Simulation summary

| crystal | space group | system | functional | remark | result |
|---|---|---|---|---|---|
| monoclinic PtPd3Ni4Si8 | Pm | neutral Si vacancy (site 5 of 6), supercell size: 32 atoms, reference: pure elements | r2SCAN | - | energy of formation 1.1 eV |
| tetragonal Pd8Al(001) surface | I4/mmm | 7.7 Å thick film | r2SCAN+D3(BJ)-ATM+SOC | - | electronic DOS in a window of about ±0.2 eV centered on the Fermi energy 1.119 states/eV per atom |
| ZrRuIn | - | thin film exposing the (010) face, t_film ≈ 12 Å, surface ∥ parent {001}_tet, Cd replacing the outermost In | HSE12s | - | theoretical bandgap energy 0.0 eV |
| monoclinic NbW4S8Se2 | Cm | neutral W-on-Se antisite defect (site 1 of 2), supercell size: 30 atoms, reference: pure elements | PET-OMAD-S (machine-learned potential) | doubtful: it includes the strain energy of another functional's geometry | energy of formation 5.7 eV |
| Hf2NiGeSi | C2/m | - | HSE06 | doubtful: it includes the strain energy of another functional's geometry | formation enthalpy -0.9 eV per atom |
| La2Rh4GaAs3 | C222 | Pt substituting for Rh (site 2 of 3), 1 in 12 | HSE06 | - | electronic DOS in a window of about ±0.4 eV centered on the Fermi energy 0.487 states/eV per atom |
| tetragonal CuIn2PSe2 | I-4m2 | Cd substituting for Cu, 1/5 substitution | vdW-DF-C09 | doubtful: it includes the strain energy of another functional's geometry | energy of substitution -0.1 eV |
| monoclinic Cs2Hg2Br2I3Cl | Pm | - | GAM | doubtful | hole effective mass (harmonic mean over directions) 1.742 m_e |
| HgBiAs | - | thin film exposing the (11-20) face, with a thickness of about 8 Å | v2-sregTM | - | conduction band minimum below the vacuum level 3.8 eV |
| cubic AcSCl(110) surface | F-43m | 22.1 Å thick film | r2SCAN+rVV10 | - | IP 5.2 eV |
| monoclinic CuBiO3(001) surface | P2_1/c | 4.2 Å thick film | r2SCAN | - | IP 5.5 eV |
| trigonal Hg2ZnSe3(11-20) surface | P3m1 | 10.5 Å thick film | PBEsol | - | conduction band minimum below the vacuum level 4.7 eV |
| hexagonal BaNi2Al9 | P6/mmm | Ag substituting for Ni, 1/4 substitution | PBEsol | - | energy of substitution 2.5 eV |
| 2H-NbSe2 | P63/mmc | Te substituting for Se, 1 in 16 | rVV10 | doubtful: the cell isn't fully relaxed | electronic DOS in a window of about ±0.4 eV centered on the Fermi energy 0.744 states/eV per atom |
| tetragonal BeHg3Te4(100) surface | I-42m | 15.7 Å thick film | TASK | doubtful: the cells may differ in a second way, such as a distortion that only some of them made, so their differences needn't come from the stated change | IP 5.2 eV |
| tetragonal NbVB(100) surface | I4/mmm | 9.9 Å thick film | HSE06 | - | electronic DOS in a window of about ±0.2 eV centered on the Fermi energy 0.512 states/eV per atom |